Li-Pr-Bi compound Li3PrBi2 (space group P-3m1, trigonal), (10-10) facet, Li (out of LiBi) termination above Bi (out of LiBi) and LiPr
functional: DFT-r2SCAN
surface energy γ: 0.71 J/m²

Be1 Na2 O4 Si1 (space group P21/c, monoclinic), V_O defect, 4e site, x = 0.06, y = 0.24, z = 0.38, in the growth limit that most favours the defect
functional: r²SCAN with HSE06 band edges
remark: further charges may be stable
formation energy for E_F in the middle of the band gap: 1.05 eV